First-principles data

When CaZn (Pm-3m) is calculated with optB88-vdW (remark: doubtful), the relative total energy (Cmcm phase taken as zero) is 34.54 meV per atom. When cubic LuCo (Pm-3m) is calculated with PBEsol+SOC (remark: doubtful: it includes the strain energy of another functional's geometry), the relative total energy (Cmcm phase taken as zero) is 34.42 meV per atom. We ran MACE-MPA-0 (machine-learned potential) on orthorhombic NTe (Cmcm) (initially P21/c) (remark: doubtful: it includes the strain energy of another functional's geometry) and found that its relative total energy (Cmcm phase taken as zero) is 5.07 meV per atom. When rhombohedral EuPtAl2 (R-3m) is calculated with DFT-r2SCAN, the relative total energy (Cmcm phase taken as zero) is 74.37 meV per atom, the Poisson's ratio (Hill) is 0.246, the longitudinal wave velocity of the polycrystalline aggregate is 4.121 km/s, the polycrystalline transverse sound velocity is 2.393 km/s and the elastic-constant Debye temperature TD is 283.4 K.